Simulation summary

[r2SCAN ΔSCF] amorphous indium-gallium oxide (2:1 In:Ga), In atom (neighbours O at 2.08, 2.10, 2.20 and 2.25 Å; H at 1.79 Å; nearest metal In at 3.17 Å; 1.79 Å from the defect) at interstitial H (charge -1; as H on metal; nearest metals In at 1.8 Å, In at 2.3 Å, Ga at 2.5 Å, In at 3.2 Å and Ga at 3.5 Å) (remark: not checked against measurements; a learned potential made the glass; usually not the lowest form at this charge; without the cell's charged background, about 0.2 eV higher per unit of positive charge): core-level In 3d binding-energy shift (relative to its element's mean in the defect-free film) = -0.59 eV
[r2SCAN ΔSCF] amorphous InGaZnO_x (In/Ga/Zn molar ratio 2/1/1), In atom (with a share of the trapped electrons; neighbours O at 2.06, 2.16 and 2.19 Å; nearest metal Ga at 2.66 Å; 1.88 Å from the defect) at an O vacancy holding one H (charge -1; as H on metal; the missing O was bonded to 1 In, 1 Ga and 1 Zn; nearest metals Ga at 1.5 Å, In at 1.9 Å, Zn at 2.4 Å, Ga at 3.4 Å and Ga at 3.6 Å) (remark: not checked against measurements; a learned potential made the glass; it may ionize in a larger cell; metals trap two of the electrons, and in HSE06 such forms are almost never as stable as charge +1; without the cell's charged background, about 0.2 eV higher per unit of positive charge): core-level In 3d binding-energy shift (relative to its element's mean in the defect-free film) = -0.52 eV
[HSE06 ΔSCF on r2SCAN geometries] amorphous In2O3, In atom (neighbours O at 2.09, 2.19, 2.21, 2.22 and 2.29 Å; H at 1.87 Å; nearest metal In at 3.02 Å; 1.87 Å from the defect) at an O vacancy with one H 2.6 Å away (charge -1; as H on metal; the missing O was bonded to 4 In; the metals nearest to the vacant site are In at 1.8 Å, In at 2.1 Å, In at 2.3 Å, In at 3.0 Å and In at 3.9 Å) (remark: not checked against measurements; a learned potential made the glass; it may ionize in a larger cell; metals trap two of the electrons, and in HSE06 such forms are almost never as stable as charge +1; without the cell's charged background, about 0.2 eV higher per unit of positive charge): core-level In 3d binding-energy shift (relative to its element's mean in the defect-free film) = -0.28 eV
[HSE06 ΔSCF] a-SiO₂/a-InGaZnO₄ stack (model 2), In atom (bonded to 6 O at 2.01 to 2.48 Å; 1.6 Å from the defect's centre; 2.5 Å into the amorphous InGaZnO4 from the interface) at a Ga vacancy with added H (charge 0; 1.3 Å into the amorphous InGaZnO4 from the interface) in a stack (remark: atoms' shifts narrowly missed their lab check; one small model of the interface; includes a wider rearrangement of the stack; atoms move off their sites): core-level In 3d binding-energy shift (relative to the same atom without the defect) = -0.77 eV
[HSE06 ΔSCF on r2SCAN geometries] amorphous InGaZnO_x (In/Ga/Zn molar ratio 4/1/1), In atom (neighbours O at 2.05, 2.15, 2.33, 2.40 and 2.52 Å; H at 1.77 Å; nearest metal Zn at 3.18 Å; 1.77 Å from the defect) at an O vacancy holding one H (charge -1; as H on metal; the missing O was bonded to 2 In, 1 Ga and 1 Zn; nearest metals Zn at 2.0 Å, In at 2.2 Å, In at 2.3 Å, Ga at 2.5 Å and Ga at 3.3 Å) (remark: not checked against measurements; a learned potential made the glass; it may ionize in a larger cell; metals trap two of the electrons, and in HSE06 such forms are almost never as stable as charge +1; without the cell's charged background, about 0.2 eV higher per unit of positive charge): core-level In 3d binding-energy shift (relative to its element's mean in the defect-free film) = -0.27 eV
[LAK ΔSCF on r2SCAN geometries] amorphous InGaZnO_x (In/Ga/Zn molar ratio 1/3/2), In atom (neighbours O at 2.09, 2.12, 2.14 and 2.22 Å; H at 1.79 Å; nearest metal Zn at 3.03 Å; 1.79 Å from the defect) at an O vacancy with one H 2.5 Å away (charge -1; as H on metal; the missing O was bonded to 2 In, 1 Ga and 1 Zn; the metals nearest to the vacant site are In at 1.8 Å, In at 1.9 Å, Ga at 2.3 Å, Zn at 2.5 Å and Zn at 3.7 Å) (remark: not checked against measurements; a learned potential made the glass; metals trap two of the electrons, and in HSE06 such forms are almost never as stable as charge +1; without the cell's charged background, about 0.2 eV higher per unit of positive charge): core-level In 3d binding-energy shift (relative to its element's mean in the defect-free film) = -0.25 eV
[r2SCAN ΔSCF] amorphous indium-zinc oxide (1:5 In:Zn), In atom (with a share of the trapped electrons; neighbours O at 2.11, 2.15 and 2.17 Å; nearest metal Zn at 2.52 Å; 1.65 Å from the defect) at an O vacancy with one H 3.5 Å away (charge -1; as H on metal; the missing O was bonded to 1 In and 3 Zn; the metals nearest to the vacant site are In at 1.6 Å, Zn at 1.9 Å, Zn at 2.6 Å, Zn at 2.6 Å and Zn at 3.0 Å) (remark: not checked against measurements; a learned potential made the glass; metals trap two of the electrons, and in HSE06 such forms are almost never as stable as charge +1; includes a lasting rearrangement of the glass; without the cell's charged background, about 0.2 eV higher per unit of positive charge): core-level In 3d binding-energy shift (relative to its element's mean in the defect-free film) = -0.29 eV
[r2SCAN ΔSCF] amorphous indium-gallium oxide (3:1 In:Ga), In atom (with a share of the trapped electrons; neighbours O at 2.15, 2.15, 2.20, 2.28 and 2.33 Å; nearest metal In at 2.96 Å; 3.13 Å from the defect) at interstitial H (charge -1; as a hydroxyl; nearest metals Ga at 2.4 Å, In at 2.6 Å, In at 2.7 Å, In at 2.8 Å and In at 2.9 Å) (remark: not checked against measurements; a learned potential made the glass; metals trap two of the electrons, and in HSE06 such forms are almost never as stable as charge +1; includes a lasting rearrangement of the glass; without the cell's charged background, about 0.2 eV higher per unit of positive charge): core-level In 3d binding-energy shift (relative to its element's mean in the defect-free film) = -0.50 eV
[LAK ΔSCF on r2SCAN geometries] amorphous InGaZnO_x (In/Ga/Zn molar ratio 2/3/1), In atom (neighbours O at 2.01, 2.06, 2.08, 2.16 and 2.58 Å; nearest metal Zn at 2.79 Å), sample 8, generated by quenching, no defect introduced (remark: not checked against measurements; a learned potential made the glass): core-level In 3d binding-energy shift (relative to its element's mean in the defect-free film) = -0.08 eV
[LAK ΔSCF on r2SCAN geometries] amorphous InGaZnO_x (In/Ga/Zn molar ratio 3/1/1), In atom (neighbours O at 2.07, 2.09, 2.10, 2.18, 2.20 and 2.55 Å; nearest metal In at 3.01 Å; 2.95 Å from the defect) at interstitial H (charge +1; as a hydroxyl; nearest metals In at 2.4 Å, Zn at 2.6 Å, In at 2.6 Å, In at 2.9 Å and Ga at 3.0 Å) (remark: not checked against measurements; a learned potential made the glass; without the cell's charged background, about 0.2 eV higher per unit of positive charge): core-level In 3d binding-energy shift (relative to its element's mean in the defect-free film) = -0.14 eV
[r2SCAN ΔSCF on HSE06 geometries] a-HfO₂/a-In₃GaZn₂O₈ stack, In atom (bonded to 5 O at 2.00 to 2.28 Å; 3.6 Å from the defect's centre; 2.9 Å into the amorphous In3GaZn2O8 from the interface) at N on O's site with added H (charge +5; spin moment 1 μB; 1.8 Å into the amorphous In3GaZn2O8 from the interface) in a stack (remark: atoms' shifts narrowly missed their lab check; one small model of the interface; the mean of any spin-split line; includes a wider rearrangement of the stack; atoms move off their sites): core-level In 3d binding-energy shift (relative to the mean line inside the amorphous In3GaZn2O8 without the defect) = 0.66 eV
[HSE06 ΔSCF on r2SCAN geometries] monoclinic hafnium oxide (P2₁/c, monoclinic), Ti_Hf–In_Hf, charge -1, atom: In with 7 O at 2.11 to 2.40 Å, part of the defect (remark: such values missed their lab check, which had only other elements): core-level In 3d binding-energy shift (relative to In on Hf's site at charge -1) = 0.14 eV
[LAK ΔSCF on r2SCAN geometries] amorphous In-Zn oxide (In:Zn = 5:1), In atom (neighbours O at 2.11, 2.14, 2.15, 2.23, 2.30 and 2.40 Å; nearest metal In at 3.21 Å), defect-free, quenched sample 5 (remark: not checked against measurements; a learned potential made the glass): core-level In 3d binding-energy shift (relative to its element's mean in the defect-free film) = -0.04 eV
[r2SCAN ΔSCF] amorphous In-Zn oxide (In:Zn = 1:1), In atom (neighbours O at 1.99, 2.03, 2.10 and 2.12 Å; nearest metal Zn at 2.88 Å; 2.44 Å from the defect) at an O vacancy (charge +2; the missing O was bonded to 2 In and 2 Zn; nearest metals In at 2.4 Å, In at 2.7 Å, Zn at 2.7 Å, Zn at 2.7 Å and Zn at 2.7 Å) (remark: not checked against measurements; a learned potential made the glass; without the cell's charged background, about 0.2 eV higher per unit of positive charge): core-level In 3d binding-energy shift (relative to its element's mean in the defect-free film) = 0.52 eV
[HSE06 ΔSCF on r2SCAN geometries] amorphous InGaZnO_x (In/Ga/Zn molar ratio 5/1/6), In atom (with a share of the trapped electrons; neighbours O at 2.07, 2.17 and 2.18 Å; nearest metal In at 2.89 Å; 1.57 Å from the defect) at an O vacancy with one H 2.6 Å away (charge -1; as H on metal; the missing O was bonded to 2 In and 2 Zn; the metals nearest to the vacant site are In at 1.6 Å, In at 1.9 Å, Zn at 2.6 Å, Zn at 2.7 Å and Zn at 2.9 Å) (remark: not checked against measurements; a learned potential made the glass; it may ionize in a larger cell; metals trap two of the electrons, and in HSE06 such forms are almost never as stable as charge +1; without the cell's charged background, about 0.2 eV higher per unit of positive charge): core-level In 3d binding-energy shift (relative to its element's mean in the defect-free film) = -0.67 eV
[LAK ΔSCF on r2SCAN geometries] amorphous In-Ga oxide (In:Ga = 1:1), In atom (with a share of the trapped electrons; neighbours O at 2.09, 2.22, 2.30 and 2.34 Å; nearest metal In at 2.80 Å; 4.23 Å from the defect) at interstitial H (charge -1; as a hydroxyl; nearest metals In at 2.5 Å, In at 2.5 Å, In at 2.6 Å, In at 2.8 Å and Ga at 3.0 Å) (remark: not checked against measurements; a learned potential made the glass; metals trap two of the electrons, and in HSE06 such forms are almost never as stable as charge +1; includes a lasting rearrangement of the glass; without the cell's charged background, about 0.2 eV higher per unit of positive charge): core-level In 3d binding-energy shift (relative to its element's mean in the defect-free film) = 0.01 eV